At the r²SCAN level, L12 ScGa3 [Pm-3m] (remark: doubtful) shows a mean Fermi speed of 6.367 10⁵ m/s.

At the r²SCAN level, Cu3Au-type Ni3Sn shows a mean Fermi speed of 1.526 10⁵ m/s.

According to rSCAN, α-ditantalum carbide [P-3m1, no. 164] (P = 6 GPa) (remark: doubtful) has a mean Fermi speed of 4.576 10⁵ m/s.

According to RPBE, AlCu3 [Pmmm] (on the lattice of NiCu3) (remark: doubtful) has a mean Fermi speed of 9.838 10⁵ m/s.

At the PBEsol level, AuCd-type MoIr shows a mean Fermi speed of 5.751 10⁵ m/s, an arithmetic mean of the Voigt and Reuss shear moduli of 193.8 GPa, a VRH Young's modulus of 489.1 GPa, a ν_H of 0.262, an aggregate compressional wave velocity V_P of 6.041 km s⁻¹ and a speed of sound (shear waves, polycrystal) of 3.432 km s⁻¹.

According to WC, LuIn3 [Pm-3m] (remark: doubtful) has a mean Fermi speed of 7.317 10⁵ m/s.

According to vdW-DF-C09, hcp rhenium (remark: doubtful) has a mean Fermi speed of 5.238 10⁵ m/s.

At the PBE level, B2 PdCu (under biaxial strain of -2.4% in the (001) plane) shows a mean Fermi speed of 3.663 10⁵ m/s, a Drude plasma energy ħω_p averaged over directions of 5.632 eV, a Drude ħω_p (ab-plane component) of 5.717 eV, an unscreened plasma frequency along c of 5.459 eV, a directionally averaged resistivity–mean free path product of 9.895 10⁻¹⁶ Ω m² and an in-plane ρλ product of 9.691 10⁻¹⁶ Ω m².

According to PBEsol, PtCuAl2 [P3m1, no. 156] (remark: doubtful) has a mean Fermi speed of 6.890 10⁵ m/s, a directionally averaged resistivity–mean free path product of 10.43 10⁻¹⁶ Ω m², an in-plane ρλ product of 10.94 10⁻¹⁶ Ω m² and a ρλ along the c-axis of 9.535 10⁻¹⁶ Ω m².

According to PBE, L10 NiCu has a mean Fermi speed of 2.703 10⁵ m/s.

At the PBE level, B2 HfRu (remark: doubtful) shows a mean Fermi speed of 6.619 10⁵ m/s.

According to PBE, AuCu3-type ScIn3 [Pm-3m, no. 221] (remark: doubtful) has a mean Fermi speed of 6.140 10⁵ m/s.

At the PBEsol level, RuCu2Al [F-43m, no. 216] shows a mean Fermi speed of 5.148 10⁵ m/s, an arithmetic mean of the Voigt and Reuss shear moduli of 60.64 GPa, a VRH Young's modulus of 164.6 GPa, an elastic constant C11 of 219.7 GPa, an elastic constant C12 of 178.7 GPa and an elastic constant C44 of 120.4 GPa.

According to r²SCAN, CuAl2 [P-3m1] (remark: doubtful) has a mean Fermi speed of 9.605 10⁵ m/s.

At the PBEsol level, AgCu2Al [P-6m2, no. 187] (constrained to the AgCu2Sn lattice) (remark: doubtful) shows a mean Fermi speed of 9.329 10⁵ m/s.

At the PBEsol level, AuPd2In [P-3m1, no. 164] (constrained to the AuAg2In lattice) (remark: doubtful) shows a mean Fermi speed of 5.601 10⁵ m/s.

According to PBEsol, TaMo3 [P4/mmm, no. 123] (constrained to the WMo3 lattice) has a mean Fermi speed of 6.957 10⁵ m/s.

According to PBEsol, Ag [Fm-3m] has a mean Fermi speed of 14.14 10⁵ m/s, an arithmetic mean of the Voigt and Reuss shear moduli of 35.65 GPa, a VRH Young's modulus of 97.27 GPa, an elastic constant C11 of 144.6 GPa, an elastic constant C12 of 106.7 GPa and an elastic constant C44 of 54.34 GPa. In the lab, Ag (Fm-3m) shows a shear modulus of 30.3 GPa (fcc), a Young's modulus of 79 GPa (fcc), a C11 of 124 GPa (single crystal, 300 K), a C12 of 89.7 GPa (single crystal, 293 K, isothermal) and a C44 of 44.3 GPa (single crystal, 293 K, ultrasonic).

According to rev-vdW-DF2, NaSn [P4/mmm] (on the lattice of NaBi) has a mean Fermi speed of 9.641 10⁵ m/s.

According to PBEsol, AuAg2In [P3m1, no. 156] (remark: doubtful) has a mean Fermi speed of 11.66 10⁵ m/s.

According to PBE, hcp Cd [P63/mmc] (+0.75% biaxial strain in the (10-10) plane) has a mean Fermi speed of 12.18 10⁵ m/s, a Drude plasma energy ħω_p averaged over directions of 8.102 eV, a directionally averaged resistivity–mean free path product of 10.91 10⁻¹⁶ Ω m² and a half-trace of the in-plane stress tensor (compression negative) of 0.796 GPa.

According to r²SCAN, hexagonal close-packed yttrium (remark: doubtful) has a mean Fermi speed of 2.819 10⁵ m/s.

At the PBEsol level, TiAu2Al [Fm-3m, no. 225] (constrained to the ScAu2Al lattice) (remark: doubtful) shows a mean Fermi speed of 4.018 10⁵ m/s.

According to AM05, Ru3Mo [P4/mmm] (on the lattice of W3Mo) (remark: doubtful) has a mean Fermi speed of 2.582 10⁵ m/s.